Computed values

Formula  Space group  Method  Remark  Calculated band gap [eV]
monoclinic C10H12Cl2N2  P21/c  r2SCAN+rVV10  -  2.94
Y3AuAl2  P4/mmm  DFT (r2SCAN)  -  0.00
monoclinic K2NaNpCl6  P21/c  hybrid DFT (HSE06)  -  3.82
rhombohedral Rb2TmInI6  R-3  hybrid DFT (HSE06)  4f levels left out  3.25